r2SCAN+D3(BJ) predicts that ordered PtSe<sub>0.5</sub>S<sub>1.5</sub> (space group P-3m1, No. 164) has an energy of mixing from PtSe2 and PtS2 in the P-3m1 structure of 2.962 meV/atom.